Simulation summary

PBEsol run on Si: the Si(001) surface with 1 Si and 4 H added, structure d87a42 finished: energy relative to the initial configuration = -0.03 eV